Calculated properties

Within r²SCAN, a random alloy of Co2Mn0.5V0.5Al (Fm-3m) is found to have a site-averaged size of the atomic-sphere spin moment on cobalt of 0.98 Bohr magnetons, a site-averaged size of the atomic-sphere spin moment on manganese of 3.18 Bohr magnetons, a site-averaged size of the atomic-sphere spin moment on vanadium of 0.37 Bohr magnetons and a site-averaged size of the atomic-sphere spin moment on aluminum of 0.06 Bohr magnetons.
A random substitutional alloy of Sr₂V₀.₇₅Cr₀.₂₅O₄ (I4/mmm, tetragonal) was studied in r2SCAN+U, where its site-averaged size of the atomic-sphere spin moment on vanadium equals 0.51 Bohr magnetons and its site-averaged size of the atomic-sphere spin moment on chromium equals 2.29 Bohr magnetons.